First-principles data

hybrid DFT (HSE06) predicts that SnLiCsBr<sub>4</sub>Cl<sub>2</sub> in C2, No. 5 has a calculated density of 3.275 g/cm³, an average nearest-neighbor distance of 2.649 Å, a length of lattice vector a of 6.822 Å, a length of lattice vector b of 12.00 Å, a unit-cell edge length c of 8.048 Å and a conventional unit cell angle β of 92.37 degrees.
DFT (r2SCAN) predicts that In<sub>2</sub>BN<sub>2</sub>As in P3m1, No. 156 has a calculated density of 6.021 g/cm³, an average nearest-neighbor distance of 1.932 Å, a length of lattice vector a of 3.293 Å, a unit-cell edge length c of 20.17 Å and a mean first-shell distance at the B site of 1.471 Å.
DFT (r2SCAN) gives SrMg2PtPb in I4mm a calculated density of 7.075 g/cm³ and an average nearest-neighbor distance of 2.854 Å.
DFT (r2SCAN) gives the indium gallium aluminum phosphide In<sub>2</sub>Ga<sub>2</sub>AlP<sub>5</sub> in I-4m2, No. 119 a calculated density of 4.087 g/cm³, an average nearest-neighbor distance of 2.412 Å, a length of lattice vector a of 3.978 Å, a unit-cell edge length c of 28.29 Å and a mean P-site bond distance (CN = 4) of 2.443 Å.
DFT (r2SCAN) gives the copper zinc indium selenide Cu<sub>2</sub>ZnIn<sub>2</sub>Se<sub>5</sub> in Cm, No. 8 a calculated density of 5.602 g/cm³, an average nearest-neighbor distance of 2.454 Å, a length of lattice vector a of 21.27 Å, a length of lattice vector b of 4.103 Å, a unit-cell edge length c of 5.764 Å and a conventional unit cell angle β of 105.7 degrees.
DFT (r2SCAN) gives SiGeO<sub>4</sub> in I4<sub>1</sub>md, No. 109 a calculated density of 5.336 g/cm³, an average nearest-neighbor distance of 1.783 Å, a length of lattice vector a of 6.081 Å, a unit-cell edge length c of 5.544 Å and a mean Si-site bond distance (CN = 6) of 1.799 Å.
DFT (PBEsol) gives Sn3As2SeS5 in P1 a calculated density of 4.504 g/cm³, an average nearest-neighbor distance of 2.456 Å, a length of lattice vector a of 6.537 Å, a length of lattice vector b of 6.823 Å, a unit-cell edge length c of 7.033 Å and a mean nearest-neighbor distance d<sub>NN</sub>(S) of 2.287 Å.
DFT (r2SCAN) gives ZnSnO3 in Pnma a calculated density of 7.008 g/cm³, an average nearest-neighbor distance of 2.014 Å, a length of lattice vector a of 5.323 Å, a unit-cell edge length c of 5.292 Å and an average nearest-neighbor distance around Sn (CN = 6) of 2.070 Å.
DFT (r2SCAN) gives the yttrium tantalum antimonide YTaSb in P4/nmm, No. 129 a calculated density of 9.357 g/cm³, an average nearest-neighbor distance of 2.953 Å, a length of lattice vector a of 4.130 Å, a unit-cell edge length c of 8.149 Å and a mean Ta-site bond distance (CN = 8) of 2.913 Å.
DFT (r2SCAN) gives Hg<sub>3</sub>Pb<sub>3</sub>S<sub>4</sub>Se<sub>2</sub> in P3m1, No. 156 a calculated density of 6.590 g/cm³, an average nearest-neighbor distance of 2.683 Å, a length of lattice vector a of 4.312 Å, a unit-cell edge length c of 23.62 Å and a mean Pb-site bond distance (CN = 4) of 2.873 Å.
hybrid DFT (HSE06) predicts that Mg2GeO4 in Fd-3m (+1.5% uniaxial strain along [001]) has a calculated density of 4.358 g/cm³, an average nearest-neighbor distance of 1.861 Å, a shortest Ge–neighbor distance in the first coordination shell of 1.781 Å, a longest Ge bond length in the first coordination shell of 1.781 Å and an average transverse strain of -0.418 %. In experiments on unstrained Mg2GeO4 (spinel, Fd-3m), the density is 4.38 g/cm³.
DFT (r2SCAN) gives monoclinic AlAs2GaIn2PSb in Cm, #8 a calculated density of 4.944 g/cm³, an average nearest-neighbor distance of 2.487 Å, a length of lattice vector a of 13.90 Å, a length of lattice vector b of 4.221 Å, a unit-cell edge length c of 7.301 Å and a conventional unit cell angle β of 99.61 degrees.
DFT (r2SCAN) predicts that Ti2Ru in P-3m1 has a calculated density of 7.159 g/cm³, an average nearest-neighbor distance of 2.683 Å, a length of lattice vector a of 4.405 Å, a unit-cell edge length c of 5.432 Å and a mean Ti-site bond distance (CN = 8) of 2.709 Å.
DFT (r2SCAN) predicts that the Zr-Ti-Cu compound ZrTiCu in I4mm, No. 107 has a calculated density of 6.516 g/cm³, an average nearest-neighbor distance of 2.724 Å, a length of lattice vector a of 3.075 Å, a unit-cell edge length c of 10.93 Å and a mean Cu-site bond distance (CN = 12) of 2.875 Å.
DFT (r2SCAN) gives Zr3CuZn2 in P4/mmm a calculated density of 7.201 g/cm³, an average nearest-neighbor distance of 2.851 Å, a length of lattice vector a of 3.280 Å, a unit-cell edge length c of 10.03 Å and a mean Zr-site bond distance (CN = 12) of 2.998 Å.
DFT (r2SCAN) gives Sc3NiCu2 in P4/mmm a calculated density of 5.386 g/cm³, an average nearest-neighbor distance of 2.766 Å, a length of lattice vector a of 3.197 Å, a unit-cell edge length c of 9.672 Å and a mean Cu-site bond distance (CN = 14) of 2.974 Å.
DFT (r2SCAN) predicts that the Ti-Ni compound Ti<sub>3</sub>Ni in P4/mmm, No. 123 has a calculated density of 5.560 g/cm³, an average nearest-neighbor distance of 2.655 Å, a length of lattice vector a of 2.982 Å, a unit-cell edge length c of 6.796 Å and a mean Ni-site bond distance (CN = 12) of 2.726 Å.
DFT (r2SCAN) gives Sr2GeSe3 in P-3m1 a calculated density of 4.760 g/cm³, an average nearest-neighbor distance of 3.016 Å, a length of lattice vector a of 4.310 Å, a unit-cell edge length c of 10.51 Å and a mean Ge-site bond distance (CN = 6) of 2.929 Å.
DFT (r2SCAN) gives Bi<sub>3</sub>Sc<sub>6</sub>TeSe<sub>2</sub> in C2/m, No. 12 a calculated density of 6.681 g/cm³, an average nearest-neighbor distance of 2.830 Å, a length of lattice vector a of 7.098 Å, a length of lattice vector b of 12.28 Å, a unit-cell edge length c of 7.147 Å and a conventional unit cell angle β of 109.3 degrees.
DFT (r2SCAN) predicts that the magnesium mercury telluride MgHgTe<sub>2</sub> in P3m1, No. 156 has a calculated density of 5.748 g/cm³, an average nearest-neighbor distance of 2.815 Å, a length of lattice vector a of 4.616 Å, a unit-cell edge length c of 7.516 Å and a mean Mg-site bond distance (CN = 4) of 2.804 Å.
DFT (r2SCAN) gives In in Im-3m a calculated density of 7.160 g/cm³, an average nearest-neighbor distance of 3.258 Å, a length of lattice vector a of 3.762 Å and a mean In-site bond distance (CN = 8) of 3.258 Å. In the lab, In (distorted ccp, I4/mmm) shows a density of 7.31 g/cm³.
DFT (r2SCAN) predicts that V2Ti2CN in Pm has a calculated density of 5.352 g/cm³, an average nearest-neighbor distance of 2.020 Å, a length of lattice vector a of 4.702 Å, a length of lattice vector b of 2.948 Å, a unit-cell edge length c of 5.005 Å and a conventional unit cell angle β of 90.19 degrees.
DFT (r2SCAN) gives the Nb-Ga compound NbGa in Cmcm, No. 63 a calculated density of 8.196 g/cm³, an average nearest-neighbor distance of 2.540 Å, a length of lattice vector a of 3.542 Å, a length of lattice vector b of 9.928 Å, a unit-cell edge length c of 3.748 Å and a mean Ga-site bond distance (CN = 2) of 2.442 Å.
hybrid DFT (HSE06) gives Ca2MgVO4 in Cmmm (remark: not the ground state) a calculated density of 3.851 g/cm³, an average nearest-neighbor distance of 2.257 Å, a length of lattice vector a of 6.447 Å, a length of lattice vector b of 9.073 Å, a unit-cell edge length c of 3.235 Å and an average nearest-neighbor distance around Mg (CN = 6) of 2.262 Å.